Relaxed structures from a DFT study of one CH4 molecule in amorphous GeS2

They can include metastable forms, forms that only their symmetry keeps from distorting, and reference structures, such as a clean host or a free molecule. Many lattices were held, and may come from another functional. Learned potentials proposed many of the starting structures, and made any amorphous part.

A cell of the film with one added CH4 (1 C, 34 Ge, 4 H and 68 S atoms), relaxed in r2SCAN+rVV10:
107
Lattice="14.2272 -0.506 -0.2694 -0.4962 14.2241 -0.0402 -0.2698 -0.0432 13.937" pbc="T T T"
Ge 9.857 1.674 0.037
H 9.602 12.714 0.06
Ge 12.79 3.248 0.19
Ge 2.505 8.925 0.2
Ge 6.826 1.471 0.326
C 10.606 12.885 0.455
S 8.535 10.036 0.7
S 13.615 1.261 0.797
H 11.02 11.944 0.825
S 4.734 1.482 0.987
S -0.089 5.44 1.097
S 8.659 6.291 1.125
S 11.827 8.633 1.258
H 10.562 13.573 1.303
S 10.919 3.314 1.379
Ge 11.019 6.115 1.505
S 5.715 8.092 1.551
S 5.527 11.866 1.635
S 8.357 1.123 1.801
Ge 7.953 8.197 1.877
S 5.401 4.913 2.014
S -0.314 12.177 2.187
S 2.68 9.473 2.386
Ge 4.885 9.893 2.492
Ge 4.52 2.982 2.635
S 2.316 2.652 2.742
Ge 12.56 10.186 2.8
S 2.087 6.265 3.624
S 11.398 6.249 3.821
S 10.705 10.926 3.78
Ge 1.187 11.36 3.786
Ge 5.953 12.271 3.771
S 13.598 3.472 3.907
S 12.03 0.197 3.955
S 8.315 8.473 4.05
S 8.101 12.737 3.969
Ge 6.19 4.91 4.127
Ge 1.591 4.167 4.194
S 8.375 4.685 4.414
S -0.275 9.623 4.385
S 4.644 13.907 4.48
S 5.489 2.856 4.627
S 5.36 10.292 4.624
Ge 9.443 6.644 4.676
Ge 11.424 12.537 5.128
Ge 13.105 1.725 5.205
S 5.396 6.588 5.373
Ge 3.205 6.215 5.551
S 8.291 1.316 6.093
S 13.374 11.972 6.063
Ge 8.139 13.326 6.107
S 2.517 4.193 6.229
S 0.738 1.371 6.391
S 11.508 2.413 6.587
Ge 4.798 13.467 6.655
S 9.511 7.413 6.808
S 2.481 7.883 6.863
S 2.911 12.332 6.898
S 10.087 12.682 6.942
S 13.059 5.869 6.96
S 13.563 13.658 7.232
S 6.579 12.249 7.271
S 6.966 4.086 7.607
Ge 7.158 1.89 7.905
Ge 12.435 3.94 7.913
S 5.092 1.015 8.003
Ge 11.224 6.628 7.987
S 5.712 8.417 8.244
Ge 3.737 7.532 8.664
S 10.728 4.734 9.108
S 3.771 5.344 9.066
S 0.757 11.05 9.084
Ge 2.637 12.246 9.092
S -0.166 3.326 9.234
S 11.999 8.267 9.336
S 8.586 9.315 9.414
Ge 5.867 4.691 9.456
S 8.416 1.437 9.721
S 2.561 -0.033 10.044
S 4.564 11.6 10.045
Ge 6.871 8.088 10.109
S 2.612 8.427 10.366
S 7.288 5.946 10.639
S 5.126 2.959 10.674
Ge 10.327 8.798 10.704
S 0.251 11.183 11.065
S 13.394 -0.109 11.199
Ge 6.948 1.871 11.315
Ge -0.274 4.055 11.313
S 0.021 6.242 11.264
Ge 4.083 9.81 11.258
Ge 0.533 13.38 11.404
S 11.955 3.15 11.975
S 5.976 8.918 11.967
S 10.88 10.535 12.017
S 9.759 7.39 12.345
S 1.394 3.119 12.45
S 6.415 0.056 12.472
S 7.63 3.132 13.089
Ge 0.283 1.301 13.189
S 3.26 10.598 13.172
Ge 0.541 6.613 13.376
S 1.21 13.851 13.488
Ge 10.077 9.219 13.637
H 10.985 13.243 13.613
S 0.082 8.781 13.658
S 2.759 6.751 13.763

A cell of the film with one added CH4 (1 C, 34 Ge, 4 H and 68 S atoms), relaxed in r2SCAN+rVV10:
107
Lattice="14.2272 -0.506 -0.2694 -0.4962 14.2241 -0.0402 -0.2698 -0.0432 13.937" pbc="T T T"
Ge 9.978 1.563 0.129
Ge 12.739 3.399 0.129
Ge 6.935 1.354 0.328
Ge 2.558 8.955 0.273
S 8.605 10.045 0.671
S 13.519 1.404 0.756
S 4.821 1.41 0.922
S -0.067 5.484 1.085
S 8.673 6.267 1.1
S 11.697 12.41 1.092
S 10.888 3.424 1.343
S 11.804 8.693 1.321
Ge 11.019 6.125 1.464
S 5.769 8.06 1.526
S 5.63 11.807 1.648
Ge 7.994 8.195 1.836
S 8.428 1.035 1.85
S 5.458 4.853 1.974
Ge -0.489 13.574 2.342
S 2.721 9.565 2.404
Ge 12.021 10.68 2.406
Ge 4.918 9.843 2.497
Ge 4.592 2.907 2.572
S 2.381 2.589 2.688
S -0.095 11.465 3.201
S 2.132 6.184 3.669
S 11.438 6.193 3.769
Ge 6.008 12.202 3.788
S 12.259 -0.02 4.047
S 13.685 3.313 3.954
S 8.344 8.412 4.02
S 8.16 12.656 4.003
Ge 6.257 4.823 4.084
Ge 1.676 4.064 4.196
S 10.778 10.622 4.267
S 8.44 4.612 4.385
S 4.646 13.806 4.498
S 5.572 2.757 4.555
Ge 9.485 6.585 4.634
S 5.424 10.22 4.631
Ge 13.249 1.596 5.306
H -0.054 8.332 5.287
S 5.472 6.486 5.355
H 12.964 9.078 5.396
Ge 11.482 12.405 5.373
Ge 3.29 6.096 5.577
H 0.478 9.979 5.715
C -0.267 9.205 5.908
S 8.289 1.255 6.07
Ge 8.144 13.271 6.124
S 2.634 4.05 6.214
S 13.361 11.931 6.474
S 0.835 1.273 6.593
S 11.561 2.255 6.589
Ge 4.803 13.398 6.677
S 9.552 7.368 6.76
S 13.052 5.737 6.909
S 2.571 7.729 6.923
H -0.228 8.923 6.963
S 2.891 12.329 6.997
S 10.067 12.733 7.084
S 6.587 12.184 7.283
S 13.532 13.687 7.5
S 7.026 4.017 7.641
Ge 7.196 1.817 7.905
Ge 12.42 3.84 7.897
Ge 11.243 6.551 7.944
S 5.127 0.962 8.014
S 5.801 8.253 8.262
Ge 3.827 7.39 8.718
S 10.698 4.657 9.048
S 3.843 5.208 9.148
S 0.853 10.994 9.199
Ge 2.729 12.198 9.206
S -0.145 3.311 9.25
S 12.05 8.182 9.29
S 8.644 9.214 9.392
Ge 5.949 4.585 9.515
S 8.491 1.299 9.681
S 4.693 11.497 10.025
Ge 6.952 7.98 10.137
S 2.673 -0.118 10.265
S 2.714 8.342 10.393
S 5.244 2.834 10.73
S 7.36 5.845 10.706
Ge 10.397 8.743 10.677
S 0.219 11.152 11.137
S 13.382 -0.121 11.189
Ge 7.07 1.72 11.316
Ge -0.265 4.091 11.306
S 0.098 6.265 11.258
Ge 4.18 9.738 11.278
Ge 0.509 13.339 11.491
S 11.926 3.272 11.918
S 6.073 8.844 11.986
S 10.948 10.487 11.986
S 9.834 7.34 12.325
S 6.551 -0.088 12.492
S 1.374 3.11 12.459
S 7.798 2.973 13.078
S 3.327 10.579 13.149
Ge 0.204 1.335 13.186
Ge 0.595 6.662 13.378
Ge 10.128 9.179 13.599
S 1.045 13.833 13.635
S 0.129 8.813 13.693
S 2.794 6.772 13.805

A cell of the film with one added CH4 (1 C, 34 Ge, 4 H and 68 S atoms), relaxed in r2SCAN+rVV10:
107
Lattice="14.2272 -0.506 -0.2694 -0.4962 14.2241 -0.0402 -0.2698 -0.0432 13.937" pbc="T T T"
Ge 9.969 1.579 0.127
Ge 12.727 3.425 0.103
Ge 6.933 1.353 0.33
Ge 2.557 8.958 0.269
S 13.516 1.441 0.739
S 8.6 10.041 0.663
S 4.817 1.403 0.914
S -0.093 5.514 1.076
S 8.662 6.268 1.095
S 11.666 12.423 1.078
S 10.88 3.451 1.322
S 11.81 8.693 1.32
Ge 11.005 6.132 1.474
S 5.759 8.052 1.52
S 5.638 11.791 1.652
Ge 7.983 8.195 1.831
S 8.427 1.038 1.853
S 5.439 4.843 1.973
Ge -0.516 13.632 2.302
S 2.714 9.557 2.402
Ge 12.048 10.697 2.379
Ge 4.91 9.832 2.497
Ge 4.582 2.893 2.568
S 2.375 2.561 2.691
S -0.067 11.54 3.14
S 2.158 6.149 3.653
S 11.409 6.178 3.777
H -0.199 8.685 3.811
Ge 6.021 12.179 3.793
S 13.689 3.302 3.964
S 8.337 8.419 4.014
S 8.178 12.62 4.008
S 12.265 -0.028 4.051
Ge 6.233 4.817 4.084
Ge 1.682 4.041 4.197
S 10.838 10.589 4.26
S 8.415 4.611 4.375
S 4.672 13.791 4.505
S 5.558 2.746 4.554
Ge 9.456 6.583 4.635
S 5.416 10.201 4.632
C -0.074 8.778 4.893
H 13.269 8.75 5.054
H 0.813 9.38 5.102
Ge 13.264 1.582 5.315
H 0.042 7.779 5.313
S 5.457 6.475 5.367
Ge 11.502 12.384 5.365
Ge 3.275 6.086 5.584
S 8.304 1.231 6.073
Ge 8.163 13.245 6.128
S 2.626 4.038 6.224
S 13.394 11.892 6.424
S 0.859 1.246 6.578
S 11.578 2.248 6.599
Ge 4.822 13.375 6.683
S 9.516 7.361 6.765
S 13.032 5.761 6.911
S 2.544 7.711 6.939
S 2.909 12.31 7.002
S 10.094 12.707 7.082
S 6.607 12.162 7.292
S 7.012 3.998 7.628
S -0.64 14.139 7.746
Ge 7.203 1.801 7.901
Ge 12.425 3.852 7.894
Ge 11.215 6.554 7.945
S 5.139 0.937 8.02
S 5.785 8.247 8.263
Ge 3.815 7.377 8.725
S 10.688 4.65 9.039
S -0.125 3.341 9.236
S 3.84 5.197 9.161
S 0.863 10.999 9.209
Ge 2.744 12.195 9.212
S 12.033 8.184 9.282
S 8.627 9.223 9.403
Ge 5.948 4.569 9.508
S 8.498 1.305 9.684
S 4.705 11.487 10.036
Ge 6.945 7.966 10.131
S 2.698 -0.111 10.26
S 2.703 8.337 10.396
S 5.244 2.823 10.729
S 7.379 5.829 10.677
Ge 10.388 8.744 10.677
S 0.219 11.179 11.143
S 13.402 -0.086 11.168
Ge 7.072 1.716 11.318
Ge -0.262 4.114 11.293
S 0.081 6.291 11.253
Ge 4.179 9.723 11.28
Ge 0.523 13.367 11.484
S 11.922 3.288 11.89
S 6.057 8.798 11.989
S 10.944 10.485 11.987
S 9.838 7.335 12.324
S 6.56 -0.092 12.495
S 1.378 3.146 12.456
S 7.789 2.977 13.079
S 3.335 10.577 13.148
Ge 0.21 1.367 13.177
Ge 0.582 6.679 13.372
Ge 10.128 9.174 13.6
S 1.046 13.863 13.631
S 0.129 8.833 13.682
S 2.781 6.772 13.802

A cell of the film with one added CH4 (1 C, 34 Ge, 4 H and 68 S atoms), relaxed in r2SCAN+rVV10:
107
Lattice="14.2272 -0.506 -0.2694 -0.4962 14.2241 -0.0402 -0.2698 -0.0432 13.937" pbc="T T T"
Ge 9.866 1.569 0.121
Ge 12.777 3.207 0.185
Ge 2.508 8.912 0.189
Ge 6.81 1.492 0.325
S 8.64 10.07 0.707
S 13.558 1.192 0.782
S 4.706 1.563 0.948
S -0.092 5.4 1.083
S 8.675 6.328 1.155
S 11.872 8.564 1.323
S 10.905 3.284 1.375
S 5.764 8.143 1.528
Ge 11.024 6.092 1.551
S 5.535 11.897 1.621
S 8.294 1.122 1.845
Ge 7.995 8.251 1.898
S 5.387 4.971 2.011
S -0.319 12.14 2.101
S 2.689 9.48 2.372
Ge 4.892 9.922 2.473
Ge 4.496 3.04 2.614
S 2.291 2.716 2.715
Ge 12.576 10.187 2.8
S 2.038 6.32 3.638
S 10.715 10.965 3.732
Ge 1.203 11.41 3.723
Ge 5.954 12.297 3.759
S 12.023 0.208 3.922
S 13.568 3.487 3.882
S 11.391 6.217 3.864
S 8.106 12.744 3.97
Ge 6.164 4.952 4.125
S 8.332 8.506 4.077
Ge 1.557 4.211 4.184
S 8.344 4.714 4.427
S -0.24 9.69 4.418
S 4.657 13.942 4.468
S 5.452 2.899 4.613
S 5.351 10.319 4.609
Ge 9.438 6.657 4.699
Ge 11.426 12.559 5.109
Ge 13.094 1.734 5.176
S 5.363 6.629 5.364
Ge 3.172 6.253 5.557
S 13.378 11.998 6.047
S 8.281 1.347 6.077
Ge 8.14 13.356 6.099
S 2.483 4.226 6.22
S 0.734 1.391 6.357
S 11.502 2.4 6.574
Ge 4.802 13.495 6.642
S 9.529 7.413 6.83
S 2.49 7.915 6.899
S 2.918 12.356 6.875
S 10.092 12.712 6.926
S 13.078 5.838 6.972
S 13.564 13.687 7.213
S 6.581 12.277 7.263
S 6.943 4.127 7.607
Ge 7.15 1.929 7.889
Ge 12.434 3.909 7.914
S 5.092 1.037 7.999
Ge 11.245 6.608 7.998
S 5.749 8.391 8.27
Ge 3.759 7.524 8.684
S 10.729 4.713 9.106
S 3.761 5.335 9.068
S 0.785 11.021 9.057
Ge 2.65 12.239 9.069
S -0.181 3.275 9.236
S 12.051 8.225 9.357
S 8.664 9.226 9.428
Ge 5.856 4.693 9.478
S 8.423 1.504 9.699
S 2.564 -0.052 10.041
S 4.578 11.594 10.019
Ge 6.904 8.075 10.141
H 9.223 12.197 10.19
H 7.545 12.786 10.305
S 2.652 8.412 10.4
S 5.133 2.959 10.699
S 7.241 5.932 10.716
Ge 10.396 8.75 10.748
C 8.416 12.461 10.876
S 0.291 11.137 11.044
S 13.389 -0.183 11.193
Ge 6.96 1.868 11.314
Ge -0.282 4.002 11.317
S 0.061 6.184 11.254
Ge 4.112 9.821 11.263
Ge 0.548 13.336 11.399
H 8.152 11.59 11.48
H 8.749 13.269 11.531
S 11.938 3.128 11.971
S 6.034 8.988 11.974
S 11.034 10.453 12.079
S 9.799 7.349 12.384
S 6.362 0.074 12.48
S 1.371 3.057 12.464
S 7.714 3.084 13.085
Ge 0.257 1.235 13.19
S 3.269 10.593 13.175
Ge 0.558 6.576 13.368
S 1.215 13.81 13.485
S 0.09 8.747 13.633
Ge 10.162 9.167 13.677
S 2.771 6.735 13.779

A cell of the film with one added CH4 (1 C, 34 Ge, 4 H and 68 S atoms), relaxed in r2SCAN+rVV10:
107
Lattice="14.2272 -0.506 -0.2694 -0.4962 14.2241 -0.0402 -0.2698 -0.0432 13.937" pbc="T T T"
S 2.96 6.778 -0.077
Ge 9.809 1.596 0.183
Ge 2.546 8.939 0.249
Ge 6.739 1.566 0.266
Ge 12.69 3.252 0.281
S 8.619 10.209 0.602
S 13.499 1.225 0.772
S 4.619 1.648 0.841
S 8.601 6.437 0.941
S 11.797 8.655 1.129
S -0.193 5.42 1.302
Ge 10.936 6.175 1.338
S 5.745 8.234 1.428
S 10.821 3.311 1.468
S 5.539 11.968 1.62
Ge 7.973 8.349 1.743
S 8.154 1.175 1.845
S 5.307 5.002 1.954
S -0.273 12.16 2.13
S 2.743 9.518 2.426
Ge 4.927 9.982 2.47
Ge 4.434 3.062 2.566
Ge 12.58 10.169 2.702
S 2.236 2.705 2.788
S 2.03 6.314 3.645
S 11.33 6.388 3.641
S 10.735 10.952 3.665
Ge 1.175 11.359 3.79
Ge 6.001 12.339 3.752
S 8.297 8.559 3.924
S 8.157 12.781 3.93
S 12.153 0.162 3.967
Ge 6.2 4.923 4.016
S 13.553 3.459 4.103
S 8.39 4.708 4.18
Ge 1.552 4.222 4.266
S -0.286 9.585 4.301
S 5.488 2.874 4.513
Ge 9.368 6.693 4.535
S 4.668 13.931 4.507
S 5.437 10.351 4.596
Ge 11.486 12.483 5.088
Ge 13.146 1.638 5.34
S 5.474 6.605 5.281
Ge 3.279 6.296 5.496
S 8.309 1.3 6.046
S 13.434 11.874 6.017
Ge 8.2 13.318 6.078
S 2.573 4.302 6.254
S 0.809 1.293 6.48
S 12.37 5.529 6.492
S 9.239 7.371 6.704
S 2.799 8.135 6.686
Ge 4.854 13.468 6.673
S 11.521 2.035 6.811
S 2.988 12.305 6.946
S 10.139 12.623 6.898
S 6.647 12.252 7.258
S 7.072 4.086 7.5
S -0.578 14.021 7.515
H 0.151 7.661 7.622
Ge 7.216 1.896 7.871
Ge 12.181 3.837 7.934
Ge 10.94 6.543 7.86
S 5.151 1.025 8.015
S 5.848 8.588 8.179
H 1.111 6.342 8.332
C 0.431 7.169 8.551
Ge 3.903 7.662 8.569
H 13.776 6.258 8.769
S 3.92 5.456 8.886
S 11.936 8.199 9.101
Ge 2.719 12.262 9.145
S 10.56 4.733 9.179
H 0.884 7.894 9.222
S 0.882 11.001 9.151
S -0.231 3.595 9.301
Ge 6 4.79 9.327
S 8.677 9.47 9.291
S 8.476 1.453 9.69
S 2.581 -0.007 10.033
Ge 6.998 8.231 10.033
S 4.659 11.692 10.114
S 2.882 8.387 10.422
S 7.411 6.067 10.497
S 5.237 3.099 10.592
Ge 10.4 8.879 10.56
S 13.381 -0.044 11.115
Ge 13.811 3.707 11.143
S 0.272 11.225 11.094
Ge 7.004 1.936 11.268
Ge 4.258 9.859 11.295
Ge 0.52 13.439 11.376
S -0.213 6.408 11.569
S 6.208 9.054 11.943
S 11.002 10.603 11.89
S 11.829 3.213 12.065
S 9.757 7.508 12.205
S 6.335 0.155 12.41
S 1.267 3.239 12.505
S 7.725 3.135 13.065
Ge 0.195 1.362 13.152
S 3.313 10.589 13.178
Ge 10.11 9.327 13.496
S 1.154 13.941 13.463
Ge 0.446 6.663 13.64
S 0.093 8.863 13.896

A cell of the film with one added CH4 (1 C, 34 Ge, 4 H and 68 S atoms), relaxed in r2SCAN+rVV10:
107
Lattice="14.2272 -0.506 -0.2694 -0.4962 14.2241 -0.0402 -0.2698 -0.0432 13.937" pbc="T T T"
Ge 10.434 9.166 -0.22
S 3.103 6.752 -0.027
Ge 10.004 1.525 0.244
Ge 12.778 3.34 0.242
Ge 6.96 1.313 0.433
Ge 2.589 8.89 0.376
S 8.645 9.995 0.79
S 13.552 1.342 0.868
S 4.845 1.371 1.02
S -0.022 5.421 1.192
S 8.716 6.221 1.219
S 11.757 12.352 1.192
S 11.847 8.64 1.434
S 10.928 3.378 1.455
Ge 11.062 6.081 1.587
S 5.806 8.008 1.636
S 5.646 11.753 1.752
S 8.447 1.006 1.963
Ge 8.029 8.146 1.956
S 5.486 4.808 2.082
Ge -0.421 13.505 2.436
S 2.747 9.496 2.508
Ge 12.069 10.629 2.516
Ge 4.943 9.787 2.603
Ge 4.618 2.862 2.674
S 2.408 2.54 2.795
S -0.046 11.401 3.312
S 2.16 6.131 3.778
S 11.471 6.144 3.892
Ge 6.025 12.153 3.892
S 13.715 3.262 4.069
S 8.375 8.363 4.141
S 8.178 12.605 4.105
S 12.301 -0.073 4.15
Ge 6.281 4.777 4.193
Ge 1.705 4.011 4.307
S 10.813 10.577 4.369
S 8.465 4.565 4.498
S 4.663 13.757 4.6
S 5.594 2.71 4.66
S 5.445 10.169 4.737
Ge 9.515 6.535 4.753
Ge 13.283 1.54 5.416
H -0.014 8.289 5.374
S 5.497 6.439 5.464
H 12.965 8.979 5.534
Ge 11.51 12.36 5.48
Ge 3.316 6.046 5.687
H 0.465 9.946 5.824
C -0.247 9.141 6.017
S 8.307 1.211 6.172
Ge 8.163 13.227 6.225
S 2.664 3.999 6.326
S 13.384 11.875 6.584
S 0.87 1.215 6.7
S 11.593 2.195 6.698
Ge 4.82 13.355 6.78
S 9.594 7.313 6.88
S 13.092 5.671 7.032
S 2.598 7.68 7.033
H -0.172 8.84 7.065
S 2.909 12.284 7.099
S 10.088 12.688 7.185
S 6.606 12.141 7.386
S 13.568 13.631 7.61
S 7.04 3.972 7.749
Ge 7.213 1.773 8.007
Ge 12.453 3.773 8.013
S 5.144 0.916 8.119
Ge 11.281 6.486 8.063
S 5.827 8.2 8.375
Ge 3.851 7.34 8.829
S 10.729 4.591 9.16
S 3.861 5.159 9.263
S 0.874 10.937 9.299
Ge 2.749 12.143 9.307
S -0.117 3.234 9.363
S 12.086 8.113 9.414
S 8.679 9.155 9.508
Ge 5.968 4.534 9.627
S 8.514 1.255 9.78
S 4.714 11.443 10.126
Ge 6.981 7.927 10.249
S 2.201 14.048 10.336
S 2.738 8.291 10.504
S 5.268 2.781 10.84
S 7.38 5.79 10.82
Ge 10.43 8.68 10.795
S 0.247 11.086 11.241
S 13.41 -0.188 11.305
Ge 7.099 1.673 11.421
Ge -0.225 4.017 11.417
S 0.151 6.188 11.359
Ge 4.205 9.687 11.386
Ge 0.537 13.272 11.601
S 11.964 3.216 12.031
S 6.099 8.797 12.094
S 10.984 10.426 12.1
S 9.861 7.283 12.446
S 6.586 -0.134 12.601
S 1.413 3.035 12.569
S 7.825 2.93 13.181
Ge 0.237 1.268 13.3
S 3.352 10.522 13.259
Ge 0.635 6.594 13.48
S 1.075 13.761 13.748
S 0.163 8.745 13.79

A cell of the film with one added CH4 (1 C, 34 Ge, 4 H and 68 S atoms), relaxed in r2SCAN+rVV10:
107
Lattice="13.929 0.1517 0.3745 0.147 13.489 0.2666 0.3714 0.2651 14.7419" pbc="T T T"
S 8.277 0.461 0.32
Ge 8.748 6.31 0.513
Ge 6.306 1.275 0.685
S 1.326 10.821 0.925
S 12.072 2.135 1.018
S 3.112 2.813 0.97
S 10.038 7.811 1.558
S 4.697 5.804 1.709
Ge 2.654 6.691 1.787
S 13.153 8.373 2.167
S 8.291 5.025 2.291
S 1.143 0.719 2.609
Ge 0.913 9.422 2.603
S 1.278 5.182 2.69
Ge 12.869 1.035 2.794
S 5.9 1.818 2.815
S 11.875 12.611 2.819
S 11.834 5.014 2.895
Ge 9.978 6.223 3.13
S 2.814 8.405 3.198
Ge 13.368 6.525 3.381
S 7.206 8.831 3.361
H 8.88 2.24 3.779
S 4.879 11.706 4.149
S 8.164 12.435 4.188
S 10.715 9.803 4.28
Ge 6.196 13.504 4.335
S 6.031 7.512 4.413
S 3.172 3.019 4.471
S 0.456 10.571 4.476
Ge 6.846 10.684 4.548
Ge 1.462 1.619 4.631
Ge 12.271 11.353 4.608
S 12.116 1.755 4.791
C 8.82 2.66 4.786
H 7.845 3.134 4.922
H 9.614 3.397 4.919
S 9.609 6.73 5.273
H 8.951 1.864 5.525
S 13.582 3.006 5.473
S 13.311 7.169 5.517
Ge 11.316 8.13 5.603
S 5.842 1.003 6.08
S 2.183 13.312 6.087
S 5.476 4.717 6.184
Ge 3.433 3.858 6.513
S 11.726 12.395 6.53
Ge 6.226 8.108 6.593
S 7.231 10.073 6.671
S 1.941 5.499 6.812
Ge 3.839 0.52 6.929
S 4.097 8.6 7.139
S 11.281 8.596 7.781
S 9.573 3.911 7.879
Ge 11.6 10.77 8.04
S 3.232 2.326 8.122
Ge 3.082 6.912 8.134
S 7.435 6.904 8.06
Ge 6.075 5.159 8.282
S 4.51 12.136 8.259
S 8.347 0.449 9.029
S 13.678 10.818 9.109
S 11.95 0.759 9.318
S 12.696 4.475 9.342
S 1.46 7.935 9.308
Ge 8.497 2.632 9.366
S 4.338 5.741 9.531
S 6.421 3.385 9.581
S 10.072 11.006 9.594
Ge 13.714 12.857 9.746
Ge 10.538 4.609 9.77
Ge 3.146 11.796 9.979
S 1.581 13.466 10.27
S 1.696 4.553 10.432
S 9.82 6.612 10.4
Ge 10.249 13.086 10.415
Ge 2.548 9.443 10.558
S 4.557 8.653 10.97
S 9.746 3.032 11.156
Ge 13.496 4.615 11.427
S 7.473 10.084 11.652
S 4.43 12.307 11.753
S 3.752 2.211 12.076
Ge 5.329 10.313 12.229
S 12.866 2.647 12.328
S 13.059 6.629 12.286
Ge 2.699 4.154 12.361
Ge 10.838 6.79 12.383
S 1.354 9.971 12.392
S 10.488 13.052 12.554
S 4.318 5.571 12.905
S 10.641 8.928 12.956
Ge 8.199 12.869 13.435
Ge 8.505 9.385 13.533
S 10.197 5.239 13.85
S 1.114 4.378 13.934
S 1.404 0.575 14.054
Ge 3.466 1.488 14.153
Ge 14.05 2.554 14.222
S 7.413 7.548 14.225
Ge 2.623 9.638 14.222
S 6.806 3.54 14.391
S 4.839 9.986 14.373
S 2.142 7.508 14.563
Ge 4.881 4.541 14.816
S 8.588 11.036 14.935
S 5.231 13.564 14.959

A cell of the film with one added CH4 (1 C, 34 Ge, 4 H and 68 S atoms), relaxed in r2SCAN+rVV10:
107
Lattice="13.929 0.1517 0.3745 0.147 13.489 0.2666 0.3714 0.2651 14.7419" pbc="T T T"
S 8.226 0.398 0.312
Ge 8.77 6.294 0.48
Ge 6.292 1.274 0.719
S 12.007 2.144 1.005
S 3.102 2.83 1.018
S 1.531 10.851 1.009
S 10.048 7.821 1.508
S 4.735 5.795 1.74
Ge 2.703 6.701 1.844
S 13.205 8.425 2.171
S 8.336 5.019 2.275
S 1.055 0.769 2.649
Ge 0.973 9.445 2.637
S 1.298 5.196 2.701
Ge 12.784 1.081 2.816
S 11.879 5.062 2.846
S 11.84 12.634 2.845
S 5.988 1.859 2.859
Ge 10.01 6.247 3.095
S 2.832 8.384 3.295
Ge 13.404 6.565 3.374
S 7.195 8.849 3.36
S 4.861 11.731 4.138
S 8.148 12.438 4.221
S 10.733 9.815 4.266
S 6.042 7.503 4.407
Ge 6.187 13.521 4.355
S 3.11 3 4.503
S 0.471 10.608 4.491
Ge 6.82 10.693 4.558
Ge 12.28 11.369 4.614
Ge 1.363 1.644 4.68
S 11.997 1.829 4.795
S 9.63 6.743 5.237
S 13.482 3.046 5.507
S 13.328 7.189 5.513
Ge 11.331 8.143 5.589
S 5.801 1.006 6.098
S 2.101 13.336 6.132
S 5.448 4.708 6.167
Ge 3.411 3.847 6.535
S 11.726 12.403 6.537
Ge 6.21 8.101 6.588
S 7.195 10.075 6.678
Ge 3.791 0.518 6.939
S 1.92 5.486 6.851
S 4.079 8.575 7.136
S 9.603 3.907 7.775
S 11.28 8.599 7.768
S 7.432 6.893 8.036
Ge 11.619 10.769 8.037
S 3.227 2.321 8.155
Ge 3.078 6.896 8.16
S 4.448 12.099 8.216
Ge 6.07 5.15 8.257
S 8.372 0.45 8.864
S 13.696 10.805 9.1
S 11.968 0.753 9.339
Ge 8.521 2.623 9.256
S 12.738 4.448 9.299
S 1.472 7.921 9.354
S 6.452 3.373 9.537
S 4.354 5.724 9.538
S 10.096 10.998 9.601
Ge 10.57 4.588 9.678
Ge 13.723 12.841 9.748
Ge 3.148 11.779 9.986
S 9.838 6.579 10.336
Ge 10.209 13.103 10.35
S 1.578 13.434 10.312
S 1.71 4.527 10.45
Ge 2.583 9.426 10.585
S 9.777 3.004 11.048
S 4.599 8.639 10.956
Ge 13.499 4.587 11.401
S 7.512 10.06 11.593
S 4.483 12.309 11.718
S 3.728 2.191 12.132
Ge 5.38 10.313 12.19
S 12.862 2.631 12.324
S 13.054 6.6 12.252
Ge 10.832 6.742 12.333
Ge 2.682 4.14 12.398
S 1.431 9.968 12.439
S 10.34 13.187 12.491
S 4.305 5.557 12.929
S 10.642 8.878 12.906
H 12.533 11.201 13.341
Ge 8.094 12.846 13.415
Ge 8.511 9.348 13.483
S 10.192 5.204 13.811
S 1.091 4.379 13.962
S 1.367 0.583 14.114
Ge 3.432 1.49 14.215
Ge 14.016 2.562 14.241
S 7.424 7.512 14.188
Ge 2.727 9.654 14.258
S 4.942 9.999 14.347
S 6.792 3.522 14.397
C 12.51 11.498 14.39
H 12.861 12.528 14.485
S 2.214 7.537 14.618
Ge 4.878 4.537 14.844
H 11.485 11.426 14.758
S 8.57 11 14.885
H 13.159 10.842 14.971
S 5.184 13.568 15.054
